formula; space group; theory; result
K3Ca12Bi4Se3Br9; R32; r²SCAN; incompressibility 29 GPa
Mg2MoO5; C2/m; r²SCAN; net spin moment 0.00 μB/atom
MgSnI4; Imma; DD-r²SCANH with spin-orbit coupling; computed band gap 3.27 eV
GaNbO4; C2/m; r²SCAN; "modulus of elasticity in shear 67 GPa; Young's modulus E 180 GPa"